DFT results

dicobalt hexacarbonyl tert-butylacetylene adsorbed on Ge(100)-(2×1), with one OH and one H on each dimer, and every OH on the same side of the row, coverage 0.78 per nm², intact
functional: RPBE-D3//r²SCAN+rVV10
remark: not checked against measurements
energy of adsorption, negative when adsorption is favorable: -0.73 eV

MoO2Cl2 adsorbed on Si(111), with one OH on each top Si atom, coverage 0.87 per nm², intact
functional: HSE06-D3//r²SCAN+rVV10
remark: not checked against measurements; the gap nearly closes, so it's sensitive to the cell and method; an idealized termination; at best metastable, as a reacted form is lower in r2SCAN+rVV10
energy of adsorption, negative when adsorption is favorable: -1.01 eV

SiI3OCH3 adsorbate on Si-terminated NbSi2(10-12) bearing 11.7 O atoms nm⁻², 1.53 nm² cell
functional: rev-vdW-DF2
remark: this method missed its lab check on clean surfaces; the surface itself rearranges; the layer has a lower arrangement that the search missed; may include a further rebuilding of the surface
Ead (negative = bound): -0.81 eV

Al(CH3)Cl2 on Al-terminated Ni2Al3(10-11)
functional: optB88-vdW//rev-vdW-DF2
remark: the same calculation in rev-vdW-DF2 missed its lab check
Ead (negative = bound): -2.45 eV
E_form using solid Al and CH4, HCl and H2 gases as references: -4.23 eV

Rh(CH2CHCH2)(CO)2 adsorbed on O-precovered Rh(111) with 7.9 O atoms per nm², 1.01 nm² cell
functional: r²SCAN+rVV10//rev-vdW-DF2
remark: the same calculation in rev-vdW-DF2 missed its lab check on clean surfaces; the layer rearranges into a higher form than its reference, and a lower one may exist; the search may have missed a lower arrangement of the layer; the slab's lower magnetic state isn't used
Ead (negative = bound): -2.57 eV
ΔΔE_ads vs. clean surface (positive = weaker binding): 1.21 eV

CO on Co/Si-terminated CoSi(100) at a CO precoverage of 3.4 per nm², 1.17 nm² cell
functional: r²SCAN+rVV10//rev-vdW-DF2
remark: the same calculation in rev-vdW-DF2 missed its lab check on clean surfaces; the slab's lower magnetic state isn't used
Ead (negative = bound): -2.28 eV
ΔΔE_ads vs. clean surface (positive = weaker binding): -0.02 eV

SiF4 adsorbed on amorphous HfO2 with 6.7 F per nm², coverage 0.84 per nm², intact
functional: r²SCAN+rVV10
remark: not checked against measurements; one small patch, and a learned potential made the glass; the surface is metastable, as it has a lower form; a bond of the surface opens
energy of adsorption, negative when adsorption is favorable: -1.09 eV

SiH3Cl on N(CH3)2-precovered (4.0 nm⁻²) Si-terminated tetragonal WSi2(112), 1.24 nm² cell
functional: r²SCAN+rVV10//rev-vdW-DF2
remark: the same calculation in rev-vdW-DF2 missed its lab check on clean surfaces
Ead (negative = bound): -0.33 eV
ΔΔE_ads vs. clean surface (positive = weaker binding): 0.01 eV